Calculated properties

With PBEsol, we obtain for a CuInP2S6-type monolayer of CuInP2S6 (at -1% biaxial strain, in a form with no polar shift, on the polar form's lattice) (remark: not checked against measurements) an energy relative to the polar phase of 197.32 meV per 10-atom cell.
Calculations on a CuInP2S6-type monolayer of CuInP2Se6 (in a form that is antipolar, with alternate rows of cells reversed, on the polar form's lattice) with r2SCAN+rVV10 (remark: not checked against measurements) yield an energy relative to the polar phase of -19.7 meV per 10-atom cell.